CoMoS2Se2, sheet, +3% uniaxial strain in its plane, at right angles to a shortest lattice vector by DFT (PBE) -> work function φ 4.94 eV
HfSnS<sub>2</sub>Se<sub>2</sub>, two-dimensional crystal, +3% uniaxial strain in its plane, at right angles to a shortest lattice vector, other dimensions held by DFT (PBEsol) -> work function φ 5.87 eV
HfSnSe<sub>4</sub>, two-dimensional crystal by DFT (PBEsol) -> work function φ 5.92 eV
iron(II) bromide, two-dimensional crystal by DFT (PBE) -> work function φ 5.14 eV
GaSbTe<sub>3</sub>, two-dimensional crystal by DFT (PBEsol) (remark: doubtful) -> work function φ 4.58 eV
CoC<sub>2</sub>N<sub>2</sub>S<sub>2</sub>, two-dimensional crystal, +2% biaxial strain in its plane by DFT (PBE) -> work function φ 4.57 eV
Nb<sub>2</sub>Se<sub>2</sub>STe, two-dimensional crystal by r2SCAN meta-GGA (remark: doubtful) -> work function φ 5.37 eV
SrSbSe<sub>2</sub>Br, two-dimensional crystal by DFT (PBEsol) -> work function φ 4.72 eV
TiSSe, two-dimensional crystal by HSEsol (remark: doubtful: this k-mesh is coarse for a metal) -> work function φ 5.29 eV
SiGeS<sub>2</sub>Se<sub>2</sub>, two-dimensional crystal by DFT (PBEsol) (remark: doubtful) -> work function φ 5.43 eV
ZrSnSe<sub>4</sub>, two-dimensional crystal by DFT-LDA -> work function φ 6.02 eV
ordered Ta<sub>0.5</sub>Nb<sub>0.5</sub>S<sub>2</sub>, two-dimensional crystal by revPBE -> work function φ 5.90 eV
TaSSe, sheet by r2SCAN meta-GGA (remark: doubtful) -> work function φ 5.85 eV
WReSSe3, sheet, -1.5% biaxial strain in its plane by WC (remark: doubtful) -> work function φ 4.32 eV
ZrTiSe4, sheet, -1.6% biaxial strain in its plane by DFT (PBE) -> work function φ 5.33 eV
Ta4ReS10, sheet by r2SCAN+SOC -> work function φ 5.84 eV